formula; symmetry; case; functional; remark; ΔE_sub [eV]
wittichenite (Cu3BiS3); -; point defect I_S (site 2 of 3), substituted fraction x = 1/12; MACE-MPA-0 (machine-learned potential); -; 0.34
Cu3Se2; Cm, no. 8; point defect In_Cu (7-fold site), substituted fraction x = 1/18; LAK; doubtful: it includes the strain energy of another functional's geometry; -0.33
Al2GaP3; P3m1; Pb substituting for Al (site 2 of 2), 1 in 8; GGA-PBEsol; doubtful: it includes the strain energy of another functional's geometry; 2.50
HfSnS3Se; P3m1, no. 156; point defect As_S (site 2 of 3), substituted fraction x = 1/12; SevenNet-l3i5+D3(BJ) (machine-learned potential); -; 2.40
Pt2Ni3; C2/m, no. 12; point defect Mn_Ni (site 1 of 2), substituted fraction x = 1/18; MACE-MPA-0 (machine-learned potential); -; -0.77
Sn2SSe3; P3m1, no. 156; point defect Nb_Sn (next to 6 Se), substituted fraction x = 1/8; PBE+D2; doubtful: it includes the strain energy of another functional's geometry; -0.62
In6Ga2PAs7; Pm; Zn substituting for Ga (next to 3 As and 1 P), 1 in 4; r2SCAN+rVV10; -; 0.78
GaB2N3; Imm2, no. 44; point defect S_N (3-fold site), substituted fraction x = 1/15; MACE-MPA-0 (machine-learned potential); -; 3.06
W3MoSe6Te2; P3m1; Sb substituting for Te (site 2 of 2), 1 in 8; MACE-MPA-0+D3(BJ) (machine-learned potential); -; 0.12
CrF3; R-3c, no. 167; point defect O_F, substituted fraction x = 1/24; GGA-PBE; -; 1.60
ZnTe; -; point defect In_Zn, substituted fraction x = 1/16; GGA-PBE; -; 1.18
Nb2W2SSe7; Pm, no. 6; point defect As_Se (site 7 of 7), substituted fraction x = 1/14; PBE+D3(BJ); -; 1.61